First-principles data

Ta8CuSe2 (P-4m2) | r2SCAN meta-GGA | ΔHf: -0.1 eV per atom
TlGa15As16 (I-43m) | r2SCAN meta-GGA | ΔHf: -0.4 eV per atom
Ti9Si12Se2S (F222) | r2SCAN meta-GGA | ΔHf: -0.8 eV per atom
Cu2BeZrTe4 (P-42m) | HSE06 hybrid DFT | ΔHf: -0.6 eV per atom